DFT results

According to PET-OMat-S (machine-learned potential), the (111) surface of Cu3Ge (Pm-3m) (14.8 Å film) has a γ_surf of 0.85 J/m^2.
At the HSEsol level, Cu5Au (10-10) (#189) (thickness t = 15.6 Å) (remark: doubtful: it includes the strain energy of another functional's geometry) shows a γ_surf of 1.55 J/m^2.
At the r2SCAN meta-GGA level, W6V7 (10-11) (#166) (thickness t = 4.2 Å) shows a γ_surf of 3.21 J/m^2.
At the r2SCAN+SOC level, BiNbZr3 (001) (#12) (thickness t = 11.0 Å) (remark: doubtful: it includes the strain energy of another functional's geometry) shows a γ_surf of 0.74 J/m^2.
According to GGA-PBEsol, the (010) surface of Ti6WIr5 (Cmmm) (19.3 Å film) has a γ_surf of 2.17 J/m^2.
According to HISS+SOC, TaHfVC3 (100) (#107) (thickness t = 7.8 Å) (remark: doubtful: it includes the strain energy of another functional's geometry) has a γ_surf of 3.32 J/m^2.
According to PET-OMat-S (machine-learned potential), FeNaO6I (11-20) (#149) (thickness t = 7.5 Å) has a γ_surf of 0.70 J/m^2.
At the HSE06 hybrid DFT level, BiGa2SbO8 (010) (#65) (thickness t = 10.0 Å) (remark: doubtful: it includes the strain energy of another functional's geometry) shows a γ_surf of 0.56 J/m^2.
According to BLYP, the (10-10) surface of Sr6AlSb2 (P-62m) (7.5 Å film) (remark: doubtful: it includes the strain energy of another functional's geometry) has a γ_surf of 0.39 J/m^2.
At the HSE06 hybrid DFT level, the (110) surface of NaAg2Cl3 (I4/mmm) (11.0 Å film) shows a γ_surf of 0.13 J/m^2.
At the HSE06 hybrid DFT level, CdAg2SiS3Se (010) (#8) (thickness t = 3.9 Å) shows a γ_surf of 0.36 J/m^2.
At the HSEsol level, the (11-20) surface of InCdTiCl6 (P312) (13.2 Å film) (remark: doubtful: it includes the strain energy of another functional's geometry) shows a γ_surf of 0.14 J/m^2.
At the HSE06 hybrid DFT level, RhAgRb2Cl6 (10-10) (#164) (thickness t = 12.0 Å) shows a γ_surf of 0.09 J/m^2.
According to WC, GaYSe2 (11-20) (#166) (thickness t = 8.1 Å) (remark: doubtful: it includes the strain energy of another functional's geometry) has a γ_surf of 0.70 J/m^2.
According to HSE06 hybrid DFT, AlMn5Nb4 (110) (#123) (thickness t = 6.4 Å) (remark: doubtful: it includes the strain energy of another functional's geometry) has a γ_surf of 1.25 J/m^2.
At the HSEsol level, Pd2MgAs (001) (#62) (thickness t = 11.2 Å) (remark: doubtful: it includes the strain energy of another functional's geometry) shows a γ_surf of 1.16 J/m^2.